Simulation summary

[PBEsol] α-cristobalite SiO2(101) slab bearing 4.9 single silanols (≡Si-OH) per square nanometer of surface, band of the Si-O stretch of OH bonded to Si (mixed with the bend of OH bonded to Si; motion of the slab's own bonds; 3 modes per cell) at the reacting site before the step O-H* + SiMe2(NMe2)2 → O-SiMe2(NMe2)* + HNMe2, 1.6 nm² cell: average length of the stretching bonds = 1.641 Å
[r2SCAN+rVV10] adsorbate-free Si(001)-(2x1), band of the Si-H stretch of SiH bonded to Ge and two Si (one mode per cell) at the reacting site after the step SiH3CH3(g) → SiH2CH3* + H* (at the two atoms of one dimer (bare Si and bare Ge)), 2.4 nm² cell (remark: the product may have lower forms): average length of the stretching bonds = 1.492 Å, longitudinal interatomic force constant (Cartesian IFC) of the bond = 16.1 eV/Å²